Computed values

| compound | space group | case | functional | calculated energy separation between the highest filled and lowest empty states [eV] |
|---|---|---|---|---|
| Pt7SbS8 | No. 1 | middle one of the dopant pairs | HSE06 hybrid DFT | 0.000 |